{"compound": "SrZn3", "space_group": "R-3m", "method": "BEEF-vdW", "ΔHf [eV atom⁻¹]": -0.22}
{"compound": "KNa2AuSe2", "space_group": "Pnnm", "method": "HSE06", "θD from elastic constants [K]": 163.9}